DFT results

LiNbO3-type ZnTiO3 (R3c, #161)
functional: BEEF-vdW
formation energy: -2.40 eV per atom
experimental value: ZnTiO3 (R-3): formation enthalpy -309.1 kcal/mol, or -2.681 eV/atom (298 K)

TaNb2Mn (Immm)
functional: PBEsol
formation energy: -0.06 eV per atom

Pb2SnS3 (Pmmn, #59)
functional: r2SCAN
formation energy: -0.60 eV per atom

In3Ga2N5 (R3m, #160)
functional: HSE06
remark: doubtful: it includes the strain energy of another functional's geometry
formation energy: -0.09 eV per atom

HfAl2 (P6/mmm, #191)
functional: PET-OMat-S (machine-learned potential)
formation energy: -0.34 eV per atom

elpasolite Cs2NaInCl6
functional: r2SCAN
formation energy: -1.98 eV per atom

TaNiGa (P-6m2, #187)
functional: r2SCAN+rVV10
remark: doubtful: it includes the strain energy of another functional's geometry
formation energy: -0.33 eV per atom

CsNaAg2Te2 (P-3m1, #164)
functional: PBEsol
formation energy: -0.58 eV per atom

Pt3TeO2Se3 (Cm, #8)
functional: rVV10
formation energy: -0.35 eV per atom

TiAuZnIn (F-43m, #216)
functional: PBEsol
formation energy: -0.16 eV per atom

Ga3AlAsBi3 (Pmm2)
functional: vdW-DF3-opt2
formation energy: -0.03 eV per atom

Ta4Rh3Au5 (Cm)
functional: PET-OMat-S (machine-learned potential)
formation energy: -0.20 eV per atom

Mg4AlSn (P4/mmm, #123)
functional: rVV10
formation energy: -0.01 eV per atom

ZrSiC2 (Pmn21, #31)
functional: r2SCAN
formation energy: -0.30 eV per atom

Sc4CS3 (I4/mmm)
functional: N12
formation energy: -1.47 eV per atom

GaB4N4Sb (Imm2)
functional: LDA
formation energy: -0.46 eV per atom

Ni7Al (I4/mmm)
functional: MS-B86bl
remark: doubtful: it includes the strain energy of another functional's geometry
formation energy: -0.22 eV per atom

CdBe3SeTe3 (Amm2, #38)
functional: r2SCAN+SOC
formation energy: -0.52 eV per atom

Pd6AgAu3Sn2 (Cm, #8)
functional: PBEsol
formation energy: -0.34 eV per atom

Ti4RhPd (P4/mmm)
functional: MACE-MPA-0 (machine-learned potential)
formation energy: -0.55 eV per atom

YGa2AlN4 (Pmm2, #25)
functional: PET-OMAD-S (machine-learned potential)
formation energy: -0.97 eV per atom

Sn3Pb3Si4Ge2 (Cm, #8)
functional: LDA
formation energy: 0.18 eV per atom

Rb2LiBi (Cmcm)
functional: WC
formation energy: -0.43 eV per atom

La3ZnCdSn2 (Imm2, #44)
functional: AM05
formation energy: -0.56 eV per atom

K2AuCuS2 (C2/m)
functional: SevenNet-l3i5 (machine-learned potential)
formation energy: -0.77 eV per atom

Sc3YAl8 (P3m1, #156)
functional: vdW-DF-C09
remark: doubtful: it includes the strain energy of another functional's geometry
formation energy: -0.51 eV per atom

YInCO (R-3m, #166)
functional: MACE-MPA-0 (machine-learned potential)
formation energy: -1.15 eV per atom

Al2S2Te (I41md, #109)
functional: MS1
formation energy: -0.98 eV per atom

Sc6P3TeSe2 (C2/m, #12)
functional: r2SCAN
formation energy: -1.76 eV per atom

AgCuHfSe3 (Cmcm, #63)
functional: PBEsol
formation energy: -0.65 eV per atom

ZrAgIn2 (P4/mmm, #123)
functional: TM
formation energy: -0.33 eV per atom

Zn2GeSiSb3As (P1)
functional: PET-OMAD-S (machine-learned potential)
formation energy: 0.00 eV per atom